1. reaction Si$_{3}$H$_{8}$* → SiH$_{3}$SiH$_{2}$SiH$_{2}$* + H* on Si-terminated tetragonal WSi$_{2}$(112) precovered with 4.8 CH$_{3}$ per nm², 1.24 nm² cell: harmonic transition-state theory on RPBE//rev-vdW-DF2 log10 of the reverse reaction rate per site in s⁻¹ at unit coverages and 300 °C 8.6, log10(reaction probability per collision from the gas) at 300 °C, site blocking by the layer ignored -20.1
2. clean Ir(111) single-crystal surface, ordered monolayer of the amine C18H39N (R-NH2 → RNH2*, R = octadecyl): rev-vdW-DF2 (remark: this kind of calculation missed its lab check) grafting density σ with minimum energy per molecule (σ = 3.93, 4.49 or 5.24) 3.93 molecules/nm²
3. iridium monosilicide (Pnma), Re$_{\mathrm{Ir}}$: r2SCAN (remark: not checked against measurements) Re impurity formation energy, referenced to bulk Re and bulk Ir 1.46 eV
4. amorphous ternary oxide containing indium and zinc in a mole ratio of 1 to 2, In atom (bonded to 6 O; 2.64 Å from the defect) at interstitial H (charge +1; as a hydroxyl; nearest metals Zn at 2.3 Å, Zn at 2.5 Å, Zn at 2.5 Å, In at 2.6 Å and Zn at 2.7 Å): LAK on r2SCAN geometries (remark: such values missed their lab check, which had only other elements; a learned potential made the glass) QCC C_Q for In-115 -316 MHz
5. thermal ALD of CuAl2 on Al/Cu-terminated θ-CuAl2(101) from Cu(acac)2, then Al(CH3CH(CH2)CH3)3, doses: 10 Pa for 2 s then 100 Pa for 10 s, with 5 s purges, acac: acetylacetonate: a mean-field microkinetic model on r2SCAN+rVV10//rev-vdW-DF2 (worse than guessing on published processes) (remark: this model missed its lab check; growth from the precursor alone may be false; the precursor already loosens a ligand as it lands; the model has no sink for the precursor's carbon, so any that stays limits growth; saturation is unsure, as dense layers rebuild the surface; no growth of CuAl2, with solid Al2O3 favoured; that may be false, as this functional puts deposition too far uphill; the co-reactant alone keeps depositing its own metal) net areal density of Al atoms added per cycle at 100 °C 0.00 atoms/nm², net areal density of Cu atoms added per cycle at 100 °C 0.00 atoms/nm²
6. gas-phase ligand exchange Ru(C2H5)Cp(CO)2 + Al(CH3)3 → Ru(C2H5)(CH3)(CO)2 + Al(CH3)2Cp: PBE0-D3(BJ)//ωB97X-D3(BJ) (ωB97X-V for some structures) (remark: not checked against measurements; DFT didn't confirm the whole path) enthalpy change at 298 K from the separated reactants to the singlet activated complex of step 1 of 2 104.4 kJ/mol
7. gaseous RhH3, name: rhodium trihydride: binary-encounter-Bethe (BEB) theory on G0W0 levels//ωB97X-D3(BJ) (remark: not checked against measurements) maximum total electron-impact ionization cross section 8.48 Å², electron energy E$_{max}$ at peak ionization cross section 70 eV
8. yttrium-substituted rock-salt MgO with 2 Mg vacancies, 4 Y for Mg per 16 formula units, lowest arrangement found, stress-free, space group C2, pseudocubic axes a ≤ b ≤ c: PBEsol on r2SCAN+rVV10 geometries (remark: this method missed its lab check) optical dielectric constant along the a axis 3.60, high-frequency dielectric constant along b 3.63, ε$_{∞}$ along c 3.63